We ran r2SCAN meta-GGA on a Ga atom (neighbours O at 1.84, 1.86, 1.86 and 1.87 Å; nearest metal Zn at 2.82 Å; 5.17 Å from the defect) at an O vacancy holding one H (charge 0; as H on metal; the missing O was bonded to 3 Ga; nearest metals Ga at 1.7 Å, Ga at 2.2 Å, Ga at 2.4 Å, Ga at 3.1 Å and Zn at 3.5 Å) in a-GaZnO (Ga:Zn = 5:1) (remark: not checked against measurements; a learned potential made the glass; this method's Ga and In couplings were 30 to 70% too small in two measured radicals; the isotropic part lacks core polarization; this form is never the stable one in HSE06) and found that its isotropic hyperfine parameter for ⁶⁹Ga is 124 MHz, its ⁶⁹Ga hyperfine tensor principal component with the smallest absolute value is 121 MHz, its ⁶⁹Ga HFC tensor principal value of intermediate magnitude is 121 MHz and its largest-magnitude ⁶⁹Ga A-tensor principal component is 130 MHz.

When a Ga atom (neighbours O at 1.84, 1.85, 1.85 and 1.91 Å; nearest metal Ga at 2.91 Å; 6.9 Å from the defect) at an O vacancy holding one H (charge 0; as H on metal; the missing O was bonded to 3 Ga; nearest metals Ga at 1.8 Å, Ga at 1.8 Å, Ga at 1.9 Å, Ga at 3.1 Å and Ga at 3.7 Å) in Ga2O3 with an amorphous structure is calculated with LAK on r2SCAN geometries (remark: not checked against measurements; a learned potential made the glass; the isotropic part lacks core polarization; this form is never the stable one in HSE06), the isotropic hyperfine parameter for ⁶⁹Ga is 54.4 MHz, the ⁶⁹Ga hyperfine tensor principal component with the smallest absolute value is 51.4 MHz, the ⁶⁹Ga HFC tensor principal value of intermediate magnitude is 51.6 MHz and the largest-magnitude ⁶⁹Ga A-tensor principal component is 60.2 MHz.

We ran LAK on r2SCAN geometries on a Ga atom (neighbours O at 1.80, 1.82, 1.91 and 1.92 Å; nearest metal In at 3.10 Å; 4.67 Å from the defect) at an O vacancy (charge +1; the missing O was bonded to 1 In, 1 Ga and 2 Zn; nearest metals In at 1.9 Å, Zn at 2.3 Å, Zn at 2.4 Å, Ga at 2.7 Å and Zn at 3.6 Å) in a-InGaZnO4 at a low density of 5.24 g/cm³ (remark: not checked against measurements; a learned potential made the glass; the isotropic part lacks core polarization; this form is never the stable one in HSE06) and found that its isotropic hyperfine parameter for ⁶⁹Ga is 84.0 MHz, its ⁶⁹Ga hyperfine tensor principal component with the smallest absolute value is 80.6 MHz, its ⁶⁹Ga HFC tensor principal value of intermediate magnitude is 81.1 MHz and its largest-magnitude ⁶⁹Ga A-tensor principal component is 90.5 MHz.

When a Ga atom (neighbours O at 1.81, 1.84, 1.86 and 1.87 Å; nearest metal Ga at 3.11 Å; 4.71 Å from the defect) at an O vacancy holding one H (charge 0; as H on metal; the missing O was bonded to 2 Ga and 1 Zn; nearest metals Ga at 1.6 Å, Ga at 1.9 Å, Zn at 2.2 Å, Ga at 3.2 Å and Ga at 3.3 Å) in amorphous In-Ga-Zn-O (In:Ga:Zn = 1:3:2) is calculated with HSE06 on r2SCAN geometries (remark: not checked against measurements; a learned potential made the glass; this method's Ga and In couplings were 30 to 70% too small in two measured radicals; the isotropic part lacks core polarization; this form is never the stable one in HSE06), the isotropic hyperfine parameter for ⁶⁹Ga is 41.6 MHz, the ⁶⁹Ga hyperfine tensor principal component with the smallest absolute value is 39.1 MHz, the ⁶⁹Ga HFC tensor principal value of intermediate magnitude is 39.7 MHz and the largest-magnitude ⁶⁹Ga A-tensor principal component is 46.0 MHz.